r2SCAN with independent particles and HSE06's gap, where absorption reaches 1 per μm run on Mg₂AuTaO₆ in No. 11, gap: HSE06, wavelength: 589, thickness: 500 (remark: by direct transitions alone, 0.43 eV above the indirect gap) finished: E(α = 1 μm⁻¹) = 2.98 eV
r2SCAN with independent particles and HSE06's gap, where absorption reaches 1 per μm run on KInO₂ in No. 166 (remark: by direct transitions alone, 0.42 eV above the indirect gap) finished: E(α = 1 μm⁻¹) = 4.39 eV
r2SCAN with independent particles and HSE06's gap, where absorption reaches 1 per μm run on NaInO₂ in No. 166 (remark: by direct transitions alone, 0.49 eV above the indirect gap) finished: E(α = 1 μm⁻¹) = 4.30 eV
r2SCAN+rVV10 with independent particles and HSE06's gap, where absorption reaches 1 per μm run on orthorhombic Cu₂ZnSiSe₄ finished: E(α = 1 μm⁻¹) = 1.96 eV
r2SCAN with independent particles and HSE06's gap, where absorption reaches 1 per μm run on InAl2N3 in Cmc21 finished: E(α = 1 μm⁻¹) = 3.76 eV
r2SCAN+rVV10 with independent particles and HSE06's gap, where absorption reaches 1 per μm run on Cs₂LiNbSe₄ in No. 70 finished: E(α = 1 μm⁻¹) = 2.94 eV
r2SCAN with independent particles and r2SCANh's gap, where absorption reaches 1 per μm run on Ga2SiTe in I-42d, gap: own, wavelength: 589, thickness: 500 (remark: by direct transitions alone, 0.41 eV above the indirect gap) finished: E(α = 1 μm⁻¹) = 1.93 eV
an independent-particle absorption spectrum (r2SCAN, shifted to HSE06's gap) run on orthorhombic Sr₂ScGaO₅ (remark: 0.62 eV above the gap) finished: E(α = 1 μm⁻¹) = 5.13 eV
r2SCAN with independent particles and HSE06's gap, where absorption reaches 1 per μm run on Mg2ZnS3 in Cc finished: E(α = 1 μm⁻¹) = 4.13 eV
r2SCAN with independent particles and r2SCAN0's gap, where absorption reaches 1 per μm run on orthorhombic perovskite BaPbO₃, gap: own, wavelength: 589, thickness: 500 (remark: 0.68 eV above the gap) finished: E(α = 1 μm⁻¹) = 1.91 eV
r2SCAN with independent particles and HSE06's gap, where absorption reaches 1 per μm run on Na₂TeO₃ in No. 14, gap: HSE06, wavelength: 589, thickness: 500 (remark: by direct transitions alone, 0.07 eV above the indirect gap) finished: E(α = 1 μm⁻¹) = 4.49 eV
r2SCAN with independent particles and G0W0's gap, where absorption reaches 1 per μm run on Ba₂MgH₆ in No. 164, gap: G0W0, wavelength: 589, thickness: 500 (remark: by direct transitions alone, 0.19 eV above the indirect gap) finished: E(α = 1 μm⁻¹) = 5.10 eV
r2SCAN with independent particles and HSE06's gap, where absorption reaches 1 per μm run on Cd₅TeS₄ in No. 119 (remark: by direct transitions alone, 0.12 eV above the indirect gap) finished: E(α = 1 μm⁻¹) = 1.56 eV
r2SCAN+U with independent particles and r2SCAN+U's gap, where absorption reaches 1 per μm run on double perovskite NiMnSc₂O₆, gap: own, wavelength: 413, thickness: 200 (remark: by direct transitions alone, 0.19 eV above the indirect gap) finished: E(α = 1 μm⁻¹) = 2.33 eV
r2SCAN with independent particles and HSE06's gap, where absorption reaches 1 per μm run on o-P₂O₅ (remark: 0.38 eV above the gap) finished: E(α = 1 μm⁻¹) = 8.00 eV
r2SCAN with independent particles and HSE06's gap, where absorption reaches 1 per μm run on Ca₂TmNbO₆ in No. 44, gap: HSE06, wavelength: 193, thickness: 500 (remark: by direct transitions alone, 0.53 eV above the indirect gap) finished: E(α = 1 μm⁻¹) = 5.11 eV
r2SCAN+rVV10 with independent particles and HSE06's gap, where absorption reaches 1 per μm run on Cu₂SiTe₃ in No. 9 (remark: by direct transitions alone, 0.18 eV above the indirect gap) finished: E(α = 1 μm⁻¹) = 1.06 eV
r2SCAN with independent particles and HSE06's gap, where absorption reaches 1 per μm run on Mg₂SnGeP₄ in No. 82 finished: E(α = 1 μm⁻¹) = 2.54 eV
r2SCAN with independent particles and HSE06's gap, where absorption reaches 1 per μm run on RbPbIO₆ in No. 182, gap: HSE06, wavelength: 589, thickness: 500 (remark: by direct transitions alone, 0.85 eV above the indirect gap) finished: E(α = 1 μm⁻¹) = 4.01 eV
r2SCAN with independent particles and HSE06's gap, where absorption reaches 1 per μm run on chalcopyrite LiGaTe₂ in No. 122, gap: HSE06, wavelength: 589, thickness: 500 (remark: by direct transitions alone, 0.15 eV above the indirect gap) finished: E(α = 1 μm⁻¹) = 2.68 eV
r2SCAN with independent particles and HSE06's gap, where absorption reaches 1 per μm run on SiSe in Cmc21 (remark: by direct transitions alone, 0.14 eV above the indirect gap) finished: E(α = 1 μm⁻¹) = 1.16 eV
an independent-particle absorption spectrum (r2SCAN, shifted to G0W0's gap) run on Ca₃MoO₆ in No. 14 (remark: by direct transitions alone, 0.27 eV above the indirect gap) finished: E(α = 1 μm⁻¹) = 4.54 eV
r2SCAN with independent particles and HSE06's gap, where absorption reaches 1 per μm run on Ca₂BiO₂(AsO₄) in No. 36 (remark: 0.43 eV above the gap) finished: E(α = 1 μm⁻¹) = 4.97 eV
r2SCAN with independent particles and HSE06's gap, where absorption reaches 1 per μm run on Ba₂TiOF₆ in No. 9, gap: own, wavelength: 589, thickness: 500 finished: E(α = 1 μm⁻¹) = 6.09 eV
r2SCAN with independent particles and HSE06's gap, where absorption reaches 1 per μm run on KSbS₂ in No. 15 (remark: by direct transitions alone, 0.21 eV above the indirect gap) finished: E(α = 1 μm⁻¹) = 2.29 eV
r2SCAN+rVV10 with independent particles and HSE06's gap, where absorption reaches 1 per μm run on B4C in Cm (remark: by direct transitions alone, 0.68 eV above the indirect gap) finished: E(α = 1 μm⁻¹) = 4.47 eV
r2SCAN with independent particles and HSE06's gap, where absorption reaches 1 per μm run on HfZr₂N₄ in No. 63 (remark: by direct transitions alone, 0.78 eV above the indirect gap) finished: E(α = 1 μm⁻¹) = 1.53 eV
r2SCAN with independent particles and HSE06's gap, where absorption reaches 1 per μm run on rutile TiO₂ in No. 136 (remark: 0.49 eV above the gap) finished: E(α = 1 μm⁻¹) = 3.93 eV
r2SCAN+rVV10 with independent particles and HSE06's gap, where absorption reaches 1 per μm run on AgMg₂AlTe₄ in No. 121 finished: E(α = 1 μm⁻¹) = 2.79 eV
r2SCAN+U with independent particles and r2SCAN+U's gap, where absorption reaches 1 per μm run on Ca₂V₃O₈ in No. 12 (remark: by direct transitions alone, 0.45 eV above the indirect gap) finished: E(α = 1 μm⁻¹) = 1.41 eV
r2SCAN with independent particles and HSE06's gap, where absorption reaches 1 per μm run on MgBeSe₂ in No. 122 (remark: 0.59 eV above the gap) finished: E(α = 1 μm⁻¹) = 4.25 eV
r2SCAN with independent particles and HSE06's gap, where absorption reaches 1 per μm run on CdZn₄Se₅ in No. 119 finished: E(α = 1 μm⁻¹) = 2.10 eV